{"formula": "rutile SnO2", "sg": "P4_2/mnm, #136", "case": "W_Sn center, total magnetic moment 0 μB for q = +2 and 1 μB for q = +1", "xc": "r2SCAN meta-GGA", "remark": "such barriers missed their lab check, and real ones can be far lower", "classical capture barrier from the configuration-coordinate curves (electron capture at charge +2) [eV]": 0.03, "Marcus capture barrier (electron capture at charge +2) [eV]": 0.03, "classical capture barrier from the configuration-coordinate curves (hole capture at charge +1) [eV]": 0.09, "Marcus capture barrier (hole capture at charge +1) [eV]": 0.09}
{"formula": "diamond cubic Si", "sg": "Fd-3m", "case": "Y on Si's site, net spin 0 μB at charge +1 and 1 μB at charge 0", "xc": "DD-r²SCAN", "remark": "such barriers missed their lab check, and real ones can be far lower", "classical capture barrier from the configuration-coordinate curves (hole capture at charge 0) [eV]": 0.00}